First-principles data

## ZrSnS2Se2, 2D form
r²SCAN results
formation energy: -0.98 eV per atom

## Hf2MoCN2 (#44)
r²SCAN results
remark: doubtful: it includes the strain energy of another functional's geometry
formation energy: -1.29 eV per atom

## SnZn4SSe4 (#12)
PBEsol results
formation energy: -0.44 eV per atom

## FePtPd (Imm2)
PBE results
formation energy: -0.16 eV per atom